First-principles data

Task: estimate the r²SCAN+D3(BJ) result for Ga(Sn) (site 1 of 2) in trigonal HfSn2PtSe8 in P3m1 (1/6 substitution).
Answer: substitution energy 0.61 eV

Q: What does r²SCAN+rVV10 give for Ir(Te) (6-fold site) in rhombohedral Te4O9 in R-3 (1/16 substitution)?
A: The total spin moment ms of the cell is 3 μB.

Task: estimate the HSE06 result for Ir(Sr) in tetragonal SrCu2O2 in I4_1/amd (25% Ir substitution).
Answer: calculated ε(lowest unoccupied) − ε(highest occupied) 0.000 eV, total spin moment ms of the cell 3 μB and maximum spin magnetic moment on a single atom 1.667 μB

Task: estimate the r2SCAN result for neutral Pt(W) in tetragonal WPt6Au in P4/mmm (32 atoms per supercell, pure elements as reference).
Answer: energy of formation 1.24 eV

Q: What does HSE06 give for orthorhombic As2Se3 in Pnma?
A: The D_calc is 4.796 g/cc, the average nearest-neighbor distance is 2.409 Å, the lattice constant a is 12.75 Å, the cell length b is 3.706 Å, the lattice parameter c is 11.34 Å and the mean As–neighbor distance (7 nearest neighbors) is 2.976 Å.
In experiments on As2Se3 (amorphous), the density is 4.62 g/cm³ (bulk glass).

Q: What does HSE06 give for trigonal ordered Ga0.25Al0.75P0.75As0.25 in P3m1?
A: The calculated Eg (direct) is 2.339 eV.

Task: estimate the SOGGA result for triclinic CaCuW2O8 in P-1.
Answer: maximum spin magnetic moment on a single atom 0.591 μB

Q: What does revTPSS give for Pb4CdSe2Te3 in Cm?
A: The calculated band-gap energy is 0.54 eV.

Task: estimate the rVV10 result for neutral S(Se) (site 2 of 5) in monoclinic ordered W0.6Mo0.4SSe in Cm (30 atoms per supercell, pure elements as reference).
Answer: energy of formation -0.54 eV

Task: estimate the LDA result for the (010) surface of orthorhombic RuIrO4 in Cmmm (12.6 Å slab) (remark: doubtful: it includes the strain energy of another functional's geometry).
Answer: surface energy 1.85 J/m^2

Q: What does rVV10 give for neutral Cu(i) in monoclinic Ge3Sb2SeTe5 in Cm (33 atoms per supercell, pure elements as reference)?
A: The energy of formation is 1.08 eV.

Q: What does LDA give for the (010) surface of Cu2ZnSiS3Te in Cm (11.3 Å film)?
A: The CBM depth below vacuum is 3.84 eV.